Calculated properties

Pt$_{2}$AuZn$_{6}$ intermetallic [No. 12]; DFT (r2SCAN); lattice constant a 8.549 Å; cell length b 3.841 Å; lattice parameter c 8.269 Å; density ρ 12.53 g/cm^3; average nearest-neighbor distance 2.668 Å; cell angle beta (conventional cell) 107.1 degrees
barium yttrium hafnium oxide Ba$_{2}$YHfO$_{6}$ [No. 225], neutral O monovacancy (VO), 40-atom cell, from the pure elements; hybrid DFT (HSE06) (remark: doubtful: it includes the strain energy of another functional's geometry); formation energy -1.69 eV
Zr$_{5}$ZnPb$_{3}$ intermetallic [No. 193]; DFT (r2SCAN); electronic DOS in a window of about ±0.4 eV centered on the Fermi energy 0.660 states/eV per atom
Pt$_{4}$GeSi [No. 123], neutral Pt on the Ge site (PtGe), 24-atom cell; DFT (LDA); electronic DOS in a window of about ±0.4 eV centered on the Fermi energy 0.395 states/eV per atom
SrScAgSe3 [Cmcm]; r2SCAN+rVV10; calculated energy gap 1.25 eV
lithium barium aluminum fluoride LiBaAlF$_{6}$ [No. 149], (11$\bar{2}$0) surface plane, 5.1 Å film; DFT (r2SCAN); average nearest-neighbor distance 1.830 Å; film thickness t from the outermost nuclear positions 4.782 Å; shortest interatomic distance 1.714 Å
LaRhNiGa$_{2}$ intermetallic [No. 129]; MACE-MPA-0 (machine-learned potential); G$_{VRH}$ 27.74 GPa; VRH-averaged elastic modulus E 75.16 GPa; c$_{11}$ 134.1 GPa; c$_{12}$ 46.59 GPa; c$_{13}$ 72.62 GPa; c$_{33}$ 126.8 GPa
silver lead oxide Ag$_{5}$Pb$_{2}$O$_{6}$ [No. 162], Sb atom occupying a Pb lattice site (SbPb), 1 in 4; DFT (r2SCAN); electronic DOS in a window of about ±0.4 eV centered on the Fermi energy 0.065 states/eV per atom
Zr$_{3}$TiV$_{6}$Ir$_{2}$ intermetallic [No. 160]; DFT (r2SCAN); density ρ 8.692 g/cm^3; average nearest-neighbor distance 2.710 Å; lattice constant a 5.137 Å; lattice parameter c 25.37 Å; average distance from Zr to its 16 nearest neighbors 3.058 Å; average distance from Ti to its 16 nearest neighbors 3.040 Å
Sc$_{4}$Au$_{2}$AgGa intermetallic [No. 166]; hybrid DFT (HSE06); electronic DOS in a window of about ±0.4 eV centered on the Fermi energy 0.499 states/eV per atom
6R-tantalum(IV) sulfide [No. 160], Na atom occupying a Ta lattice site (NaTa) (site 2 of 2), 1 in 8; TM (remark: doubtful: it includes the strain energy of another functional's geometry); substitutional energy 3.90 eV
ScZrN2 [P4/mmm], (110) surface, 6.8 Å film; DFT (r2SCAN); calculated energy gap 0.00 eV